First-principles data

## Ta2O5 (Cmmm), +1.6% uniaxial strain along [100], other dimensions held
PBE results
remark: doubtful
me*: 0.42 m_e

## monoclinic Sn4S2SeTe (Pm, no. 6), -0.5% biaxial strain in the (100) plane
rev-vdW-DF2 results
me*: 0.24 m_e

## trigonal ScInAl2O6 (P-3m1, no. 164)
PBEsol results
me*: 0.43 m_e

## rhombohedral Sc2InAlN4 (R-3m, no. 166), +2.4% biaxial strain in the (0001) plane
PBE results
me*: 0.54 m_e

## tetragonal Mg3Cd2O5 (I4/mmm, no. 139)
vdW-DF-cx results
me*: 0.22 m_e

## In3GaTeSe3 (Pm)
PBEsol+D3 results
remark: doubtful: the gap is so narrow that the bands may be inverted
me*: 0.07 m_e

## M'-LuTaO4, +3% biaxial strain in the (001) plane, other dimensions held
PBEsol results
me*: 2.32 m_e

## triclinic SnGeSi2O8 (P1, no. 1), +1.5% uniaxial strain along [001]
GLLB-SC results
remark: doubtful: the differences between the cells may be largely numerical noise or rounding
me*: 0.82 m_e

## BiBr3 (P6322)
rev-vdW-DF2 results
me*: 0.57 m_e

## orthorhombic Sr2CdWO6 (Imm2, no. 44)
LDA+U results
remark: doubtful
me*: 1.97 m_e

## alpha-Zn3P2 (P4_2/nmc, no. 137), +0.8% biaxial strain in the (001) plane
PBE results
remark: doubtful: the gap is so narrow that the bands may be inverted
me*: 0.15 m_e

## trigonal Sn2SSe3 (P3m1, no. 156), -2.25% biaxial strain in the (0001) plane, other dimensions held
PBE+D3(BJ) results
me*: 0.27 m_e

## hexagonal W3MoS8 (P-6m2, no. 187)
PBE+D3(BJ) results
me*: 0.57 m_e

## tetragonal Pb2ZnS3 (I4/mmm, no. 139)
PBE results
me*: 0.22 m_e

## hexagonal BaSnGe3O9 (P-6c2, no. 188), at 16 GPa
PBEsol results
me*: 0.40 m_e

## monoclinic CdP2O6 (C2/m, no. 12)
WC results
me*: 0.35 m_e

## monoclinic WMoS2Se2 (Pm, no. 6), -4.5% biaxial strain in the (001) plane, other dimensions held
GFN1-xTB (tight binding) results
remark: doubtful
me*: 0.53 m_e

## monoclinic GeSi3O8 (C2/m, no. 12), +2.4% biaxial strain in the (001) plane, other dimensions held
PBEsol results
me*: 0.37 m_e

## orthorhombic Pb3HfSn2O9 (Cmmm, no. 65), on the lattice of Pb3HfTi2O9
PBE results
remark: doubtful
me*: 0.28 m_e

## K2AuScCl6 (Fm-3m)
PBE results
me*: 0.52 m_e

## InSc3N4 (P-6m2)
PBE results
me*: 0.25 m_e

## hexagonal WMoS4 (P-6m2, no. 187), +0.5% biaxial strain in the (0001) plane
PBE+D3(BJ) results
me*: 0.58 m_e

## trigonal WMoS3Se (P3m1, no. 156)
GFN1-xTB (tight binding) results
me*: 0.87 m_e

## Sr3GeSe4 (Pm-3m)
r2SCAN results
me*: 0.16 m_e